HfNbS4 (P-3m1), uniaxial strain ε = +0.8% along [1-100] by rVV10 → density of states N(E) averaged over approximately E_F ± 0.4 eV 0.382 states/eV per atom, E_strain 0.557 meV atom⁻¹, longitudinal stress in uniaxial tension (+) or compression (−) 1.035 GPa
La2AgSb2O (C2/m) by DFT-PBEsol → density of states N(E) averaged over approximately E_F ± 0.4 eV 0.174 states/eV per atom
TiMo3SSe7 (Pm) by OFR2 → density of states N(E) averaged over approximately E_F ± 0.4 eV 0.378 states/eV per atom
Ti6Cr7 (R-3m) by r2SCAN-L → density of states N(E) averaged over approximately E_F ± 0.4 eV 1.048 states/eV per atom
ZrNiRh2 (Pmmm) by revTPSS → density of states N(E) averaged over approximately E_F ± 0.4 eV 0.948 states/eV per atom
PtGe4 (P3_121) by DFT-PBEsol → density of states N(E) averaged over approximately E_F ± 0.4 eV 0.270 states/eV per atom, Hill shear modulus 54.42 GPa, VRH Young's modulus 139.2 GPa, single-crystal elastic constant C11 174.0 GPa, single-crystal elastic constant C12 76.10 GPa, single-crystal elastic constant C13 65.66 GPa
TiV3Si2C6 (P3m1) by r2SCAN+rVV10 (remark: doubtful: the average over energy may be far from the value at the Fermi level itself, and can even change the other way) → density of states N(E) averaged over approximately E_F ± 0.4 eV 0.369 states/eV per atom
Pu (P2_1/m) by DFT-PBEsol (remark: doubtful) → density of states N(E) averaged over approximately E_F ± 0.4 eV 2.358 states/eV per atom, spin polarization ratio near the Fermi energy 2.27 %, max. atomic spin moment m_s 2.438 μB
Co2AgS4 (Fd-3m), at 7.5 GPa by vdW-DF-C09 → density of states N(E) averaged over approximately E_F ± 0.4 eV 0.508 states/eV per atom
In8Se3 (R-3m) by TM → density of states N(E) averaged over approximately E_F ± 0.4 eV 0.413 states/eV per atom
Ba3SrFe2Se9 (P3m1), at a pressure of 3 GPa by DFT-HSE06 (remark: not the ground state) → density of states N(E) averaged over approximately E_F ± 0.4 eV 0.293 states/eV per atom, spin polarization ratio near the Fermi energy -1.40 %, max. atomic spin moment m_s 3.658 μB
V3Se (I-42m), uniaxial strain ε = +4.5% along [001] by DFT-PBEsol → density of states N(E) averaged over approximately E_F ± 0.4 eV 0.953 states/eV per atom, E_strain 16.52 meV atom⁻¹, longitudinal stress in uniaxial tension (+) or compression (−) 8.403 GPa